| Crystal | Symmetry | System | Method | Remark | Result |
|---|---|---|---|---|---|
| KHI2 | I4/mcm | - | DFT (PBEsol) | - | calculated band gap 3.79 eV |
| Cd5HgSe3Te3 | P3m1 | P substituting for Se (site 1 of 3), 1 in 9 | r2SCAN meta-GGA | - | lattice constant a 4.463 Å; lattice constant c 22.15 Å; mean distance from the doped site to its 4 nearest neighbours 2.514 Å; change in volume per atom -0.955 % |
| AmP(110) surface | Fm3̄m | thickness t = 6.0 Å | HSE06 hybrid DFT | - | work function 3.33 eV |
| Zr₃AlCN | P3̄m1 | point defect Sn_Zr (next to 3 C), substituted fraction x = 1/18 | HSE06 hybrid DFT | - | substitution energy 3.75 eV |
| Tl₄ZrS₄ | C2/m | point defect Zn_Tl (4-fold site), substituted fraction x = 1/12 | DD-PBE0 | doubtful: the moment doesn't fit the electron count, so bands are partly filled on this k-mesh | calculated widest gap near the Fermi level 1.563 eV; calculated gap between filled and empty levels 0.000 eV; net spin moment of the cell 0.500 μB; largest spin moment on one atom 0.066 μB |
| InSn3 | P63/mmc | (0001) surface, 5.5 Å film | optPBE-vdW | doubtful | density of states within about 0.2 eV of the Fermi level 0.446 states/eV per atom |
| Y2ZnGeN4 | Pm | S substituting for N (next to 2 Ge), 1 in 16 | r2SCAN meta-GGA | - | calculated widest gap near the Fermi level 0.931 eV; calculated gap between filled and empty levels 0.000 eV |
| Mg2CdZnO4 | P-4m2 | neutral Zn vacancy, 32-atom cell | r2SCAN meta-GGA | - | calculated gap between filled and empty levels 0.383 eV |